When Ca₂Rh₂Mg in Immm is calculated with r2SCAN+SOC, the average DOS within approximately ±0.2 eV of the Fermi level is 0.472 states/eV per atom.
We ran r²SCAN on NbWB in Cmcm and found that its average DOS within approximately ±0.2 eV of the Fermi level is 0.299 states/eV per atom and its (ρλ)_avg over directions is 15.68 10⁻¹⁶ Ω m².
We ran r2SCAN+rVV10 on CaVO₂H in P4/mmm (remark: not the ground state; doubtful) and found that its average DOS within approximately ±0.2 eV of the Fermi level is 0.393 states/eV per atom.
When Mg₂ScPb in P4/mmm is calculated with LDA, the average DOS within approximately ±0.2 eV of the Fermi level is 0.421 states/eV per atom and the mean Fermi velocity ⟨vF⟩ is 5.944 10⁵ m/s.